According to DFT-HSE06, NaCl·H$_2$O in Pmma has a calculated lowest direct bandgap of 6.63 eV and a calculated band gap in the presence of spin-orbit coupling of 6.57 eV.
At the DFT-r2SCAN level, Zr$_2$AlC in R-3m shows a mean Bader charge on zirconium atoms of 1.58 e, a mean Bader charge on aluminum atoms of -0.99 e and a mean Bader charge on carbon atoms of -2.17 e.
According to r2SCAN shifted to the HSE06 gap, Ca2Mg5Si8O22(OH)2 in C2/m has a zero-frequency electronic refractive index of 1.60, an optical permittivity ε$_{opt}$ of 2.56, an index of refraction n for 589 nm light of 1.61, a Δn(λ → ∞) of 0.016, a birefringence at 589 nm of 0.017 and an Abbe's number of 80. When it is measured, the refractive index is 1.61 (tremolite, at 589 nm, mean index) and the size of the birefringence is 0.027 (tremolite, at 589 nm, mean birefringence).
At the DFT-r2SCAN level, Y3CuSnS7 in P63 shows a modulus of rigidity (G) of 30.6 GPa, a Young modulus of 79.2 GPa, a Poisson's ratio σ of 0.29, a D$_{calc}$ of 4.35 g/cm^3, an inverse volume compressibility of 63.2 GPa and a universal anisotropic index of 0.29. Experiment gives Y3CuSnS7 (P63) a density of 4.468 g/cm³ (hexagonal, X-ray density).
According to DFT-r2SCAN, CsCl-type LuPd in Pm-3m has a modulus of rigidity (G) of 39.5 GPa, a Young modulus of 106 GPa, a Poisson's ratio σ of 0.34, a D$_{calc}$ of 11.7 g/cm^3, an inverse volume compressibility of 110 GPa and a universal anisotropic index of 0.01.
According to r2SCAN + SOC, Rb2AuBr5 in I4mm has a r²SCAN energy gap with spin-orbit interaction of 1.02 eV.
According to DFT-r2SCAN, Ta2Nb3 in C2/m has an electron occupation of the 5d subshell per tantalum atom of 3.9, a band center ε_5d − E$_F$ of occupied Ta states of -1.70 eV, an electron occupation of the 4d subshell per niobium atom of 4.3 and a band center ε_4d − E$_F$ of occupied Nb states of -1.66 eV.
According to r2SCAN+rVV10, KInSnCl$_6$ in P312 has a m$_n$* parallel to the (001) plane of 1.1 m_e and an electron mass parallel to the c-axis of 0.90 m_e.
According to DFT-r2SCAN, Mg$_3$Pd$_{12}$Bi in P4/mmm has an elastic modulus c$_{11}$ of 177 GPa, an elastic modulus c$_{12}$ of 124 GPa, an elastic modulus c$_{13}$ of 131 GPa, an elastic modulus c$_{33}$ of 170 GPa, an elastic modulus c$_{44}$ of 65.7 GPa and an elastic modulus c$_{66}$ of 61.7 GPa.
At the DFT-r2SCAN level, LaPdZn$_2$ in Cmcm shows a position of the reflectivity dip of 670 nm and a reflectance at the dip minimum of 54 %.
At the DFT-HSE06 level, Rb$_4$HoTm$_3$Se$_8$ in R-3m (remark: 4f levels left out) shows a calculated bandgap energy of 2.74 eV.
According to r2SCAN+rVV10, Sr2LaNpP4 in P2/m has a ⟨V$_{Bader}$⟩(Sr) of 19.6 Å3, a ⟨V$_{Bader}$⟩(La) of 21.8 Å3, a ⟨V$_{Bader}$⟩(Np) of 20.7 Å3 and a ⟨V$_{Bader}$⟩(P) of 33.3 Å3.